Simulation summary

Q: What does HSE06 + transition-state theory with a kT/h prefactor give for an O vacancy near the interface of amorphous Hf0.5Zr0.5O2 on amorphous SiO2 (0.8 Å into the amorphous SiO2 from interface 1, total charge +1, reaction: H in the O vacancy → the vacancy + H on a nearby anion) (remark: one path at one site in one model; not checked against measurements)?
A: The log10 of the zero-point-corrected forward rate per second (at 125 °C) is 0.3, the log10 of the zero-point-corrected forward rate per second (at 400 °C) is 5.7, the log10 of the zero-point-corrected reverse rate per second (at 125 °C) is -7.8 and the log10 of the zero-point-corrected reverse rate per second (at 400 °C) is 0.9.

Task: estimate the G0W0@ωB97X-D3(BJ)//ωB97X-D3(BJ) result for gaseous CuH(dmap) (name: (1-dimethylamino-2-propoxo)hydridocopper) (remark: not checked against measurements).
Answer: binding energy of occupied level 1 (counted from the highest, with levels of like energy grouped) 8.8 eV, binding energy of occupied level 2 (counted from the highest, with levels of like energy grouped) 9.1 eV, binding energy of occupied level 3 (counted from the highest, with levels of like energy grouped) 9.5 eV, binding energy of occupied level 4 (counted from the highest, with levels of like energy grouped) 10.3 eV, binding energy of occupied level 5 (counted from the highest, with levels of like energy grouped) 10.8 eV and binding energy of occupied level 6 (counted from the highest, with levels of like energy grouped) 10.8 eV

Task: estimate the r2SCAN+rVV10 result for one cesium atom on an unsupported 1H-WSe<sub>2</sub> monolayer with two neighbouring columns of selenium removed (at the transition state for passing through).
Answer: distance from the sheet's mid-plane 1.00 Å, Bader charge of Cs 0.66 e, Hirshfeld moment of Cs 0.01 μB, net spin moment 1 μB, shortest Cs-W distance 2.95 Å and shortest Cs-Se distance 3.11 Å

Task: estimate the optB88-vdW//rev-vdW-DF2 result for the dissociation of adsorbed CH<sub>3</sub>CH<sub>2</sub>OH into adsorbed CH<sub>3</sub>CH<sub>2</sub>O and H on CO-precovered Ir(111) (7.8 CO per nm²) (1.03 nm² cell) (remark: not checked against measurements; the layer rearranges into a higher form than its reference, and a lower one may exist).
Answer: reaction energy (each species adsorbed separately) 0.21 eV